Q: What does HSE06 give for Mg2Y6Ga3Si in I4mm, No. 107 (-0.8% biaxial strain in the (001) plane)?
A: The DOS within ~0.4 eV of E_F is 0.479 states/eV per atom, the elastic strain energy is 0.953 meV per atom and the mean in-plane stress σ_∥ (positive = tensile) is -0.691 GPa.

Task: estimate the r2SCAN result for V5Ni in P2/m.
Answer: DOS within ~0.4 eV of E_F 1.200 states/eV per atom and maximum zone-centre phonon frequency ω_max of the modelled cell 305.1 1/cm

Task: estimate the LAK result for TaCo3 in Fmmm, No. 69.
Answer: DOS within ~0.4 eV of E_F 0.744 states/eV per atom, spin polarization near the Fermi level -58.97 % and largest atomic spin magnetic moment 1.441 μ_B

Task: estimate the HSE06 result for CaLa2Ni2 in P2/m, No. 10.
Answer: DOS within ~0.4 eV of E_F 0.698 states/eV per atom

Task: estimate the HISS result for KBaSrLa3Ca6 in I4mm.
Answer: DOS within ~0.4 eV of E_F 1.099 states/eV per atom and alloy formation enthalpy from the I4mm parent compounds Ba2SrLa3Ca6 and K2SrLa3Ca6 13.53 meV per atom

Q: What does r2SCAN give for Nb4VZn in Amm2, No. 38?
A: The DOS within ~0.4 eV of E_F is 1.050 states/eV per atom, the maximum zone-centre phonon frequency ω_max of the modelled cell is 239.5 1/cm and the alloy formation enthalpy from the Cmmm parent compounds V5Zn and Nb5Zn is 24.73 meV per atom.

Q: What does LDA give for BeAu2GeO4 in I-4, No. 82?
A: The DOS within ~0.4 eV of E_F is 0.513 states/eV per atom.

Task: estimate the PBEsol result for Hf2MnNi in Immm.
Answer: DOS within ~0.4 eV of E_F 0.785 states/eV per atom and maximum zone-centre phonon frequency ω_max of the modelled cell 220.9 1/cm